Simulation summary

Formula	System	Functional	Remark	Result
gaseous Cu(P(CH3)3)(acac)	10 Pa in 100 Pa of N2, acac: acetylacetonate	unimolecular rate theory on ωB97M-V//PBE0-D3(BJ)	this method missed its lab check on main-group rates	log k upper limit (base 10, k in s⁻¹) for total one-step unimolecular decomposition at 100 °C -5.6; log k upper limit (base 10, k in s⁻¹) for total one-step unimolecular decomposition at 200 °C -0.7; log k upper limit (base 10, k in s⁻¹) for total one-step unimolecular decomposition at 300 °C 2.6; log k upper limit (base 10, k in s⁻¹) for total one-step unimolecular decomposition at 400 °C 4.8; conservative (lower-bound) decomposition temperature, total one-step unimolecular rate of 0.01 s⁻¹ 170 °C
gaseous Al(CH3)ClI	10 Pa in 100 Pa of N2	unimolecular rate theory on PBE0-D3(BJ)	the same calculation in ωB97M-V missed its lab check on main-group rates	log k upper limit (base 10, k in s⁻¹) for total one-step unimolecular decomposition at 100 °C -28.3; log k upper limit (base 10, k in s⁻¹) for total one-step unimolecular decomposition at 200 °C -18.7; log k upper limit (base 10, k in s⁻¹) for total one-step unimolecular decomposition at 300 °C -12.6; log k upper limit (base 10, k in s⁻¹) for total one-step unimolecular decomposition at 400 °C -8.4; conservative (lower-bound) decomposition temperature, total one-step unimolecular rate of 0.01 s⁻¹ 670 °C
gaseous cyclo[C(CH3)(SiH3)CHCHCHCH]	partial pressure 10 Pa in 100 Pa of N2	unimolecular rate theory on r²SCAN-D4//PBE0-D3(BJ)	the same calculation in ωB97M-V missed its lab check on main-group rates; faster routes may be missing	log k upper limit (base 10, k in s⁻¹) for total one-step unimolecular decomposition at 100 °C -15.1; log k upper limit (base 10, k in s⁻¹) for total one-step unimolecular decomposition at 200 °C -7.8; log k upper limit (base 10, k in s⁻¹) for total one-step unimolecular decomposition at 300 °C -3.1; log k upper limit (base 10, k in s⁻¹) for total one-step unimolecular decomposition at 400 °C 0.1; conservative (lower-bound) decomposition temperature, total one-step unimolecular rate of 0.01 s⁻¹ 330 °C
gaseous CH3CHCCCH2	10 Pa in 100 Pa of N2	unimolecular rate theory on ωB97M(2)//PBE0-D3(BJ)	the same calculation in ωB97M-V missed its lab check on main-group rates; faster routes may be missing	log k upper limit (base 10, k in s⁻¹) for total one-step unimolecular decomposition at 100 °C -28.8; log k upper limit (base 10, k in s⁻¹) for total one-step unimolecular decomposition at 200 °C -19.1; log k upper limit (base 10, k in s⁻¹) for total one-step unimolecular decomposition at 300 °C -12.8; log k upper limit (base 10, k in s⁻¹) for total one-step unimolecular decomposition at 400 °C -8.2; conservative (lower-bound) decomposition temperature, total one-step unimolecular rate of 0.01 s⁻¹ 610 °C
gaseous SiCl3N(CH3)2	partial pressure 10 Pa in 100 Pa of N2	unimolecular rate theory on ωB97M-V//PBE0-D3(BJ)	this method missed its lab check on main-group rates	log k upper limit (base 10, k in s⁻¹) for total one-step unimolecular decomposition at 100 °C -31.4; log k upper limit (base 10, k in s⁻¹) for total one-step unimolecular decomposition at 200 °C -20.7; log k upper limit (base 10, k in s⁻¹) for total one-step unimolecular decomposition at 300 °C -13.7; log k upper limit (base 10, k in s⁻¹) for total one-step unimolecular decomposition at 400 °C -8.8; conservative (lower-bound) decomposition temperature, total one-step unimolecular rate of 0.01 s⁻¹ 610 °C
gaseous MoH2Cp2	partial pressure 10 Pa in 100 Pa of N2	unimolecular rate theory on r²SCAN-D4//PBE0-D3(BJ)	the same calculation in ωB97M-V missed its lab check on main-group rates; the fastest channel needs a change of spin, so may be far slower	log k upper limit (base 10, k in s⁻¹) for total one-step unimolecular decomposition at 100 °C -7.1; log k upper limit (base 10, k in s⁻¹) for total one-step unimolecular decomposition at 200 °C -2.4; log k upper limit (base 10, k in s⁻¹) for total one-step unimolecular decomposition at 300 °C 0.7; log k upper limit (base 10, k in s⁻¹) for total one-step unimolecular decomposition at 400 °C 3.0; conservative (lower-bound) decomposition temperature, total one-step unimolecular rate of 0.01 s⁻¹ 210 °C
gaseous CO2	partial pressure 10 Pa in 100 Pa of N2	unimolecular rate theory on CCSD(T)//PBE0-D3(BJ)	the same calculation in ωB97M-V missed its lab check on main-group rates; the fastest channel needs a change of spin, so may be far slower	log k upper limit (base 10, k in s⁻¹) for total one-step unimolecular decomposition at 100 °C -61.5; log k upper limit (base 10, k in s⁻¹) for total one-step unimolecular decomposition at 200 °C -46.3; log k upper limit (base 10, k in s⁻¹) for total one-step unimolecular decomposition at 300 °C -36.4; log k upper limit (base 10, k in s⁻¹) for total one-step unimolecular decomposition at 400 °C -29.5
gaseous Ru(CO)4	partial pressure 10 Pa in 100 Pa of N2	unimolecular rate theory on PBE0-D3(BJ)	the same calculation in ωB97M-V missed its lab check on main-group rates; faster routes may be missing	log k upper limit (base 10, k in s⁻¹) for total one-step unimolecular decomposition at 100 °C -4.3; log k upper limit (base 10, k in s⁻¹) for total one-step unimolecular decomposition at 200 °C 0.5; log k upper limit (base 10, k in s⁻¹) for total one-step unimolecular decomposition at 300 °C 3.7; log k upper limit (base 10, k in s⁻¹) for total one-step unimolecular decomposition at 400 °C 4.4; conservative (lower-bound) decomposition temperature, total one-step unimolecular rate of 0.01 s⁻¹ 140 °C
gaseous Hdmpd	10 Pa in 100 Pa of N2, Hdmpd: 2,4-dimethyl-1,3-pentadiene, dmpd: 2,4-dimethylpentadienyl	unimolecular rate theory on r²SCAN-D4//PBE0-D3(BJ)	the same calculation in ωB97M-V missed its lab check on main-group rates; faster routes may be missing	log k upper limit (base 10, k in s⁻¹) for total one-step unimolecular decomposition at 100 °C -25.2; log k upper limit (base 10, k in s⁻¹) for total one-step unimolecular decomposition at 200 °C -15.8; log k upper limit (base 10, k in s⁻¹) for total one-step unimolecular decomposition at 300 °C -9.7; log k upper limit (base 10, k in s⁻¹) for total one-step unimolecular decomposition at 400 °C -5.3; conservative (lower-bound) decomposition temperature, total one-step unimolecular rate of 0.01 s⁻¹ 505 °C
gaseous MoOI3	partial pressure 10 Pa in 100 Pa of N2	unimolecular rate theory on r²SCAN-D4//PBE0-D3(BJ)	the same calculation in ωB97M-V missed its lab check on main-group rates	log k upper limit (base 10, k in s⁻¹) for total one-step unimolecular decomposition at 100 °C -15.8; log k upper limit (base 10, k in s⁻¹) for total one-step unimolecular decomposition at 200 °C -9.6; log k upper limit (base 10, k in s⁻¹) for total one-step unimolecular decomposition at 300 °C -5.7; log k upper limit (base 10, k in s⁻¹) for total one-step unimolecular decomposition at 400 °C -3.1; conservative (lower-bound) decomposition temperature, total one-step unimolecular rate of 0.01 s⁻¹ 455 °C
gaseous Al(CH3)F2	10 Pa in 100 Pa of N2	unimolecular rate theory on ωB97M(2)//PBE0-D3(BJ)	the same calculation in ωB97M-V missed its lab check on main-group rates	log k upper limit (base 10, k in s⁻¹) for total one-step unimolecular decomposition at 100 °C -32.1; log k upper limit (base 10, k in s⁻¹) for total one-step unimolecular decomposition at 200 °C -21.6; log k upper limit (base 10, k in s⁻¹) for total one-step unimolecular decomposition at 300 °C -15.0; log k upper limit (base 10, k in s⁻¹) for total one-step unimolecular decomposition at 400 °C -10.4; conservative (lower-bound) decomposition temperature, total one-step unimolecular rate of 0.01 s⁻¹ 755 °C
gaseous HfBr3	partial pressure 10 Pa in 100 Pa of N2	unimolecular rate theory on r²SCAN-D4//PBE0-D3(BJ)	the same calculation in ωB97M-V missed its lab check on main-group rates	log k upper limit (base 10, k in s⁻¹) for total one-step unimolecular decomposition at 100 °C -48.6; log k upper limit (base 10, k in s⁻¹) for total one-step unimolecular decomposition at 200 °C -35.5; log k upper limit (base 10, k in s⁻¹) for total one-step unimolecular decomposition at 300 °C -27.1; log k upper limit (base 10, k in s⁻¹) for total one-step unimolecular decomposition at 400 °C -21.3
gaseous WF5	partial pressure 10 Pa in 100 Pa of N2	unimolecular rate theory on PBE0-D3(BJ)	the same calculation in ωB97M-V missed its lab check on main-group rates	log k upper limit (base 10, k in s⁻¹) for total one-step unimolecular decomposition at 100 °C -47.3; log k upper limit (base 10, k in s⁻¹) for total one-step unimolecular decomposition at 200 °C -33.9; log k upper limit (base 10, k in s⁻¹) for total one-step unimolecular decomposition at 300 °C -25.1; log k upper limit (base 10, k in s⁻¹) for total one-step unimolecular decomposition at 400 °C -19.0
gaseous SiI3OC(CH3)(CHC(CH3)(O))	partial pressure 10 Pa in 100 Pa of N2	unimolecular rate theory on ωB97M(2)//PBE0-D3(BJ)	the same calculation in ωB97M-V missed its lab check on main-group rates; faster routes may be missing	log k upper limit (base 10, k in s⁻¹) for total one-step unimolecular decomposition at 100 °C -3.4; log k upper limit (base 10, k in s⁻¹) for total one-step unimolecular decomposition at 200 °C 0.9; log k upper limit (base 10, k in s⁻¹) for total one-step unimolecular decomposition at 300 °C 3.6; log k upper limit (base 10, k in s⁻¹) for total one-step unimolecular decomposition at 400 °C 5.5; conservative (lower-bound) decomposition temperature, total one-step unimolecular rate of 0.01 s⁻¹ 130 °C
gaseous SiClF3	10 Pa in 100 Pa of N2	unimolecular rate theory on PBE0-D3(BJ)	the same calculation in ωB97M-V missed its lab check on main-group rates	log k upper limit (base 10, k in s⁻¹) for total one-step unimolecular decomposition at 100 °C -50.0; log k upper limit (base 10, k in s⁻¹) for total one-step unimolecular decomposition at 200 °C -36.1; log k upper limit (base 10, k in s⁻¹) for total one-step unimolecular decomposition at 300 °C -27.2; log k upper limit (base 10, k in s⁻¹) for total one-step unimolecular decomposition at 400 °C -21.0
gaseous AlFI2	10 Pa in 100 Pa of N2	unimolecular rate theory on r²SCAN-D4//PBE0-D3(BJ)	the same calculation in ωB97M-V missed its lab check on main-group rates	log k upper limit (base 10, k in s⁻¹) for total one-step unimolecular decomposition at 100 °C -30.7; log k upper limit (base 10, k in s⁻¹) for total one-step unimolecular decomposition at 200 °C -21.6; log k upper limit (base 10, k in s⁻¹) for total one-step unimolecular decomposition at 300 °C -15.8; log k upper limit (base 10, k in s⁻¹) for total one-step unimolecular decomposition at 400 °C -11.8
gaseous RuO4	10 Pa in 100 Pa of N2	unimolecular rate theory on PBE0-D3(BJ)	the same calculation in ωB97M-V missed its lab check on main-group rates; faster routes may be missing; the fastest channel needs a change of spin, so may be far slower	log k upper limit (base 10, k in s⁻¹) for total one-step unimolecular decomposition at 100 °C -35.8; log k upper limit (base 10, k in s⁻¹) for total one-step unimolecular decomposition at 200 °C -25.2; log k upper limit (base 10, k in s⁻¹) for total one-step unimolecular decomposition at 300 °C -18.4; log k upper limit (base 10, k in s⁻¹) for total one-step unimolecular decomposition at 400 °C -13.7
gaseous CH3C(CH3)O	partial pressure 10 Pa in 100 Pa of N2	unimolecular rate theory on CCSD(T)//PBE0-D3(BJ)	the same calculation in ωB97M-V missed its lab check on main-group rates; faster routes may be missing	log k upper limit (base 10, k in s⁻¹) for total one-step unimolecular decomposition at 100 °C -29.9; log k upper limit (base 10, k in s⁻¹) for total one-step unimolecular decomposition at 200 °C -19.6; log k upper limit (base 10, k in s⁻¹) for total one-step unimolecular decomposition at 300 °C -12.9; log k upper limit (base 10, k in s⁻¹) for total one-step unimolecular decomposition at 400 °C -8.3; conservative (lower-bound) decomposition temperature, total one-step unimolecular rate of 0.01 s⁻¹ 630 °C
gaseous NbI4	10 Pa in 100 Pa of N2	unimolecular rate theory on CCSD(T)//PBE0-D3(BJ)	the same calculation in ωB97M-V missed its lab check on main-group rates	log k upper limit (base 10, k in s⁻¹) for total one-step unimolecular decomposition at 100 °C -21.2; log k upper limit (base 10, k in s⁻¹) for total one-step unimolecular decomposition at 200 °C -13.7; log k upper limit (base 10, k in s⁻¹) for total one-step unimolecular decomposition at 300 °C -9.0; log k upper limit (base 10, k in s⁻¹) for total one-step unimolecular decomposition at 400 °C -5.8; conservative (lower-bound) decomposition temperature, total one-step unimolecular rate of 0.01 s⁻¹ 585 °C
gaseous CH3CH2CH2CH3	10 Pa in 100 Pa of N2	unimolecular rate theory on ωB97M-V//PBE0-D3(BJ)	this method missed its lab check on main-group rates; faster routes may be missing	log k upper limit (base 10, k in s⁻¹) for total one-step unimolecular decomposition at 100 °C -30.5; log k upper limit (base 10, k in s⁻¹) for total one-step unimolecular decomposition at 200 °C -19.7; log k upper limit (base 10, k in s⁻¹) for total one-step unimolecular decomposition at 300 °C -12.6; log k upper limit (base 10, k in s⁻¹) for total one-step unimolecular decomposition at 400 °C -7.7; conservative (lower-bound) decomposition temperature, total one-step unimolecular rate of 0.01 s⁻¹ 575 °C
gaseous Mo(CH2CHCHCH2)3	partial pressure 10 Pa in 100 Pa of N2	unimolecular rate theory on PBE0-D3(BJ)	the same calculation in ωB97M-V missed its lab check on main-group rates; the fastest channel needs a change of spin, so may be far slower; a ground state's spin is unsure	log k upper limit (base 10, k in s⁻¹) for total one-step unimolecular decomposition at 100 °C -0.4; log k upper limit (base 10, k in s⁻¹) for total one-step unimolecular decomposition at 200 °C 4.0; log k upper limit (base 10, k in s⁻¹) for total one-step unimolecular decomposition at 300 °C 5.9; log k upper limit (base 10, k in s⁻¹) for total one-step unimolecular decomposition at 400 °C 6.5; conservative (lower-bound) decomposition temperature, total one-step unimolecular rate of 0.01 s⁻¹ 75 °C
gaseous Ir(CH2CHCHCH2)Cp	partial pressure 10 Pa in 100 Pa of N2	unimolecular rate theory on ωB97M-V//PBE0-D3(BJ)	this method missed its lab check on main-group rates; the fastest channel needs a change of spin, so may be far slower	log k upper limit (base 10, k in s⁻¹) for total one-step unimolecular decomposition at 100 °C -40.9; log k upper limit (base 10, k in s⁻¹) for total one-step unimolecular decomposition at 200 °C -28.4; log k upper limit (base 10, k in s⁻¹) for total one-step unimolecular decomposition at 300 °C -20.1; log k upper limit (base 10, k in s⁻¹) for total one-step unimolecular decomposition at 400 °C -14.1; conservative (lower-bound) decomposition temperature, total one-step unimolecular rate of 0.01 s⁻¹ 765 °C
gaseous CH3NCCH2	partial pressure 10 Pa in 100 Pa of N2	unimolecular rate theory on CCSD(T)//PBE0-D3(BJ)	the same calculation in ωB97M-V missed its lab check on main-group rates; faster routes may be missing	log k upper limit (base 10, k in s⁻¹) for total one-step unimolecular decomposition at 100 °C -12.9; log k upper limit (base 10, k in s⁻¹) for total one-step unimolecular decomposition at 200 °C -7.1; log k upper limit (base 10, k in s⁻¹) for total one-step unimolecular decomposition at 300 °C -3.4; log k upper limit (base 10, k in s⁻¹) for total one-step unimolecular decomposition at 400 °C -0.9; conservative (lower-bound) decomposition temperature, total one-step unimolecular rate of 0.01 s⁻¹ 350 °C
gaseous MoOCl4	partial pressure 10 Pa in 100 Pa of N2	unimolecular rate theory on r²SCAN-D4//PBE0-D3(BJ)	the same calculation in ωB97M-V missed its lab check on main-group rates	log k upper limit (base 10, k in s⁻¹) for total one-step unimolecular decomposition at 100 °C -14.3; log k upper limit (base 10, k in s⁻¹) for total one-step unimolecular decomposition at 200 °C -8.1; log k upper limit (base 10, k in s⁻¹) for total one-step unimolecular decomposition at 300 °C -4.3; log k upper limit (base 10, k in s⁻¹) for total one-step unimolecular decomposition at 400 °C -1.8; conservative (lower-bound) decomposition temperature, total one-step unimolecular rate of 0.01 s⁻¹ 390 °C
gaseous CH2CCO	partial pressure 10 Pa in 100 Pa of N2	unimolecular rate theory on CCSD(T)//PBE0-D3(BJ)	the same calculation in ωB97M-V missed its lab check on main-group rates; faster routes may be missing	log k upper limit (base 10, k in s⁻¹) for total one-step unimolecular decomposition at 100 °C -9.2; log k upper limit (base 10, k in s⁻¹) for total one-step unimolecular decomposition at 200 °C -4.7; log k upper limit (base 10, k in s⁻¹) for total one-step unimolecular decomposition at 300 °C -1.9; log k upper limit (base 10, k in s⁻¹) for total one-step unimolecular decomposition at 400 °C 0.0; conservative (lower-bound) decomposition temperature, total one-step unimolecular rate of 0.01 s⁻¹ 295 °C
gaseous Pt(acac)2	10 Pa in 100 Pa of N2, acac: acetylacetonate	unimolecular rate theory on r²SCAN-D4//PBE0-D3(BJ)	the same calculation in ωB97M-V missed its lab check on main-group rates	log k upper limit (base 10, k in s⁻¹) for total one-step unimolecular decomposition at 100 °C -20.5; log k upper limit (base 10, k in s⁻¹) for total one-step unimolecular decomposition at 200 °C -11.6; log k upper limit (base 10, k in s⁻¹) for total one-step unimolecular decomposition at 300 °C -5.7; log k upper limit (base 10, k in s⁻¹) for total one-step unimolecular decomposition at 400 °C -1.6; conservative (lower-bound) decomposition temperature, total one-step unimolecular rate of 0.01 s⁻¹ 390 °C
gaseous Pt(CH3)3Cp	partial pressure 10 Pa in 100 Pa of N2	unimolecular rate theory on CCSD(T)//PBE0-D3(BJ)	the same calculation in ωB97M-V missed its lab check on main-group rates; faster routes may be missing	log k upper limit (base 10, k in s⁻¹) for total one-step unimolecular decomposition at 100 °C -13.0; log k upper limit (base 10, k in s⁻¹) for total one-step unimolecular decomposition at 200 °C -6.3; log k upper limit (base 10, k in s⁻¹) for total one-step unimolecular decomposition at 300 °C -2.0; log k upper limit (base 10, k in s⁻¹) for total one-step unimolecular decomposition at 400 °C 1.0; conservative (lower-bound) decomposition temperature, total one-step unimolecular rate of 0.01 s⁻¹ 300 °C
gaseous WCl4	partial pressure 10 Pa in 100 Pa of N2	unimolecular rate theory on ωB97M-V//PBE0-D3(BJ)	this method missed its lab check on main-group rates	log k upper limit (base 10, k in s⁻¹) for total one-step unimolecular decomposition at 100 °C -33.9; log k upper limit (base 10, k in s⁻¹) for total one-step unimolecular decomposition at 200 °C -23.4; log k upper limit (base 10, k in s⁻¹) for total one-step unimolecular decomposition at 300 °C -16.7; log k upper limit (base 10, k in s⁻¹) for total one-step unimolecular decomposition at 400 °C -12.2
gaseous AlF	partial pressure 10 Pa in 100 Pa of N2	unimolecular rate theory on r²SCAN-D4//PBE0-D3(BJ)	the same calculation in ωB97M-V missed its lab check on main-group rates	log k upper limit (base 10, k in s⁻¹) for total one-step unimolecular decomposition at 100 °C -85.1; log k upper limit (base 10, k in s⁻¹) for total one-step unimolecular decomposition at 200 °C -65.7; log k upper limit (base 10, k in s⁻¹) for total one-step unimolecular decomposition at 300 °C -53.0; log k upper limit (base 10, k in s⁻¹) for total one-step unimolecular decomposition at 400 °C -44.2
gaseous CpH	partial pressure 10 Pa in 100 Pa of N2	unimolecular rate theory on r²SCAN-D4//PBE0-D3(BJ)	the same calculation in ωB97M-V missed its lab check on main-group rates; faster routes may be missing	log k upper limit (base 10, k in s⁻¹) for total one-step unimolecular decomposition at 100 °C -28.3; log k upper limit (base 10, k in s⁻¹) for total one-step unimolecular decomposition at 200 °C -18.7; log k upper limit (base 10, k in s⁻¹) for total one-step unimolecular decomposition at 300 °C -12.4; log k upper limit (base 10, k in s⁻¹) for total one-step unimolecular decomposition at 400 °C -8.0; conservative (lower-bound) decomposition temperature, total one-step unimolecular rate of 0.01 s⁻¹ 610 °C
gaseous MoOCl2	partial pressure 10 Pa in 100 Pa of N2	unimolecular rate theory on ωB97M-V//PBE0-D3(BJ)	this method missed its lab check on main-group rates	log k upper limit (base 10, k in s⁻¹) for total one-step unimolecular decomposition at 100 °C -45.8; log k upper limit (base 10, k in s⁻¹) for total one-step unimolecular decomposition at 200 °C -33.4; log k upper limit (base 10, k in s⁻¹) for total one-step unimolecular decomposition at 300 °C -25.4; log k upper limit (base 10, k in s⁻¹) for total one-step unimolecular decomposition at 400 °C -19.9
gaseous cyclo[C(CH3)CH2CH2CHCHCH]	partial pressure 10 Pa in 100 Pa of N2	unimolecular rate theory on ωB97M(2)//PBE0-D3(BJ)	the same calculation in ωB97M-V missed its lab check on main-group rates; faster routes may be missing	log k upper limit (base 10, k in s⁻¹) for total one-step unimolecular decomposition at 100 °C -27.6; log k upper limit (base 10, k in s⁻¹) for total one-step unimolecular decomposition at 200 °C -18.2; log k upper limit (base 10, k in s⁻¹) for total one-step unimolecular decomposition at 300 °C -12.1; log k upper limit (base 10, k in s⁻¹) for total one-step unimolecular decomposition at 400 °C -7.7; conservative (lower-bound) decomposition temperature, total one-step unimolecular rate of 0.01 s⁻¹ 600 °C